* a-Si3N4 slab terminated by NH2 (4.3 nm⁻²) and NH (4.3 nm⁻²), reaction RuO4 → RuO4* (in which the surface's Si-N bond parts) at a full inhibitor layer of trichloro(propyl)silane (bound by Si(nPr)Cl3 + H* → SiC3H7Cl2* + HCl; 2.6 per nm²), less one molecule per cell,, 1.16 nm² cell: rev-vdW-DF2//r2SCAN+rVV10 (remark: not checked against measurements; a structure isn't fully relaxed; from a constrained structure, not a true saddle; its edge-sharing tetrahedra may be unusually reactive; its electronic state is in doubt; one patch of a glass that a learned potential made; the slab has a lower form) TS energy relative to separated reactants 3.10 eV, activation barrier relative to the adsorbed state 3.51 eV, change in transition-state energy due to the inhibitor (inhibited − uninhibited, most favorable site on each) 2.77 eV
* m-phase ZrO2 (P21/c) containing scandium at 3.12% and vanadium at 3.12% of all cations, stress-free, one quasi-random Zr30ScVO64 cell: DFT (LDA) (remark: not checked against measurements) smallest pseudocubic lattice constant 5.071 Å, intermediate-length cell edge in the pseudocubic setting 5.167 Å, longest pseudocubic axis 5.232 Å
* molybdenum substituting for tungsten next to one hydrogen adatom in free-standing monolayer 2H-WSe2: hybrid DFT (HSE06) (remark: the same atoms are lower as another defect; such values missed their lab check) (+1/0) thermodynamic transition level above the valence band edge 0.76 eV, (+1/0) thermodynamic transition level below the conduction band edge 1.32 eV, (+1/0) charge transition level relative to the vacuum level -4.72 eV, (0/−1) thermodynamic transition level above the valence band edge 1.71 eV, (0/−1) thermodynamic transition level below the conduction band edge 0.37 eV, (0/-1) charge transition level relative to the vacuum level -3.77 eV
* Ni-site Cu at the (011) twin boundary in NiSi (MnP structure type), one solute atom per 0.66 nm²: RPBE (remark: not checked against measurements) solute binding energy at the most stable site relative to a substitutional site in bulk NiSi, negative if bound -0.27 eV
* (101)-oriented alpha-cristobalite SiO2 with 4.9 Q3 Si-OH surface sites per nm², band of the scissor of CH2 bonded to two C (mixed with the antisymmetric deformation of CH3 bonded to O; antisymmetric deformation of CH3 bonded to C; 2 modes per cell) at the reacting site after the step O-H* + Si(nPr)(OMe)3 → O-Si(nPr)(OMe)2* + MeOH, 1.6 nm² cell: rev-vdW-DF2 (remark: such values missed their lab check in r2SCAN+rVV10; the product may have lower forms) harmonic vibrational frequency (intensity-weighted average) 1442 cm^-1
* the aqueous cleavage of the Si-C bond of Si(OSiH3)3-CH3 (a cluster model of a low-k organosilicate) by acid hydrolysis with H3O⁺, 3 further explicit waters, etchant at 1 mol/L, direct path with no adduct: DLPNO-CCSD(T)/CBS//B3LYP-D4 plus ωB97M-V/SMD solvation (remark: this method missed its lab check; probably too high, as the hydronium must stay beside the bond) Δ‡G at 25 °C (greatest increase from the reactants or any preceding local minimum) 210.0 kJ/mol, log10 of the pseudo-first-order Eyring rate constant per bond in s⁻¹ at 25 °C and 1 mol/L etchant -24.0
* the gas-phase dissociation SiEtF3⁺ → SiF3⁺ + C2H5: ωB97M-V//ωB97X-D3(BJ) (remark: not checked against measurements) 0 K dissociation energy 2.44 eV
* stepped Mo(321) slab with one Br-for-Mo substitution in its topmost atomic plane, Br relaxes off the site: rev-vdW-DF2 Br height above the topmost atoms of the clean surface 1.35 Å, Δr(Br) relative to the lattice site 2.02 Å, shortest Br–Mo distance 2.64 Å, net charge on bromine (Bader partitioning) -0.56 e, largest atomic displacement in the host lattice 0.17 Å
* surface step from the adsorbed cyclopentadienyl ring to the CHCHCHCHCH adsorbate on iridium (111): optB88-vdW//rev-vdW-DF2 (remark: the same calculation in rev-vdW-DF2 missed its lab check) E_a from the adsorbed reactant 1.19 eV
* amorphous InGaZnO4 generated with a cooling rate of 270 K/ps, O atom (bonded to 2 In and 2 Zn; 3.07 Å from the defect) at interstitial H (charge -1; as a hydroxyl; nearest metals Zn at 2.2 Å, Zn at 2.3 Å, In at 2.5 Å, In at 2.6 Å and In at 2.7 Å): DFT (r2SCAN) (remark: such values missed their lab check; a learned potential made the glass; metals trap two of the electrons, and in HSE06 such forms are almost never as stable as charge +1; includes a lasting rearrangement of the glass) oxygen-17 quadrupolar coupling C_Q -2.08 MHz, η_Q 0.73
* hafnium oxide (HfO2) in Pca21, Sc_Hf: DFT (r2SCAN) Q_Bader(Sc), q = +1 2.11 e, Q_Bader(Sc), q = -1 2.14 e
* gas-phase ion-pair formation e⁻ + Si(OH)2(OEt)2 → Si(OH)(OEt)2⁺ + OH⁻ + e⁻: r2SCAN-D4//ωB97X-D3(BJ) (remark: not checked against measurements) 0 K thermochemical threshold energy 10.18 eV
* bare RuAl(110), Cl atom (bonded to Al and 2 Ru of the surface) of reacted SiCl2 (split into ClSi (on Al and Ru) and Cl (on Al and Ru)), coverage 1.00 per nm²: RPBE ΔSCF on r2SCAN+rVV10 geometries (remark: not checked against measurements; other products may be lower) ΔBE(Cl 2p3/2) vs. Cl bonded to Si in SiCl2(g) (adsorbate-free surface work function Φ added) -2.59 eV
* diamond (C), Gd_C: hybrid DFT (HSE06) (remark: not converged with the cell's size; the host's gap may be too narrow; not checked against measurements; 4f levels left out) (+2/+1) thermodynamic transition level above the valence band edge 0.30 eV, (+2/+1) thermodynamic transition level below the conduction band edge 4.99 eV, (+1/0) thermodynamic transition level above the valence band edge 1.12 eV, (+1/0) thermodynamic transition level below the conduction band edge 4.18 eV, (0/−1) thermodynamic transition level above the valence band edge 2.28 eV, (0/−1) thermodynamic transition level below the conduction band edge 3.01 eV
* hydroxyl-terminated β-Ga2O3(010), 5.8 terminal OH and 5.8 bridging OH per nm², reaction O-H* + InEt3 → O-InEt2* + C2H6 (first ligand exchange), 1.37 nm² cell: RPBE//r2SCAN+rVV10 (remark: not checked against measurements) E_ads before reaction (negative = bound) 0.46 eV, overall reaction energy, from separated reactants to separated products -0.98 eV, energy of the separated products relative to the separated reactants, at the best site found -1.19 eV, energy of reaction from isolated reactants to adsorbed products, before any product desorbs -0.70 eV, E_des (product) -0.28 eV
* hydroxylated α-Al2O3(0001) with 15.3 bridging OH/nm², reaction O-SiMe3* + Al2Me6 → O-Al2Me5* + SiMe4 (inhibitor's displacement; following O-H* + SiMe3(NMe2) → O-SiMe3* + HNMe2; the grafted Si is bonded to one O of the surface), 1.37 nm² cell: ωB97M-V//r2SCAN+rVV10 (remark: not checked against measurements; other bonds change too) overall reaction energy, from separated reactants to separated products -0.70 eV, energy of reaction from isolated reactants to adsorbed products, before any product desorbs -1.31 eV, E_des (product) 0.61 eV